DFT results

formula & space group & system & method & remark & result & experiment \\
\hline
AuNbTi & No. 164 & - & DFT-PBEsol & - & atomic volume 17 Å^3/atom & - \\
AlB$_4$N$_5$ & No. 119 & - & DFT-PBEsol & - & total (electronic + ionic) dielectric constant 9 & - \\
NbS$_2$IBr & No. 2 & in the NbSe$_2$IBr lattice & r2SCAN+D3(BJ) & - & minimum optical phonon frequency ω$_{min}$ at the Γ point (imaginary modes negative) 58.24 cm^-1 & - \\
InPd$_2$ & No. 160 & - & LDA (VWN) & - & electronic density of states near the Fermi level (within about 0.2 eV) 0.504 states/eV per atom & - \\
GaRhPdTi & No. 119 & - & PET-OMAD-S (machine-learned potential) & without LO-TO splitting & highest optical phonon frequency at Γ 247 cm^-1 & - \\
AgMgCl$_3$ & No. 162 & (11-20) plane strained biaxially by +2.4% & DFT (r2SCAN) & - & minimum optical phonon frequency ω$_{min}$ at the Γ point (imaginary modes negative) 25.74 cm^-1; orientationally averaged electronic relative permittivity ε$_r$,∞ 3.133; long-wavelength index of refraction (isotropic average) 1.770 & - \\
GeO$_2$ & No. 12 & - & DFT-PBEsol & - & total (electronic + ionic) dielectric constant 12 & GeO2 (phase not stated): static permittivity = 7.44 (in the basal plane, 298 K, infrared) \\
Cu2CdSiS3Se & Cm & - & MACE-MPA-0 (machine-learned potential) & - & incompressibility 65 GPa & - \\
Hg$_2$Mg$_2$Se$_3$Te & No. 156 & (0001) plane strained biaxially by +2% & r2SCAN+D4 & - & atomic volume 30 Å^3/atom & - \\
W$_2$MgSi$_2$ & No. 127 & - & PET-OMat-S (machine-learned potential) & - & minimum optical phonon frequency ω$_{min}$ at the Γ point (imaginary modes negative) 110.2 cm^-1 & - \\
BSi$_2$As & No. 122 & (100) plane strained biaxially by +1% & hybrid DFT (HSE06) & without LO-TO splitting & highest optical phonon frequency at Γ 758 cm^-1 & - \\
LiAu2Si & Fm-3m & - & HSE12s+SOC & - & electronic density of states near the Fermi level (within about 0.2 eV) 0.210 states/eV per atom; average Fermi velocity 12.22 10⁵ m/s & - \\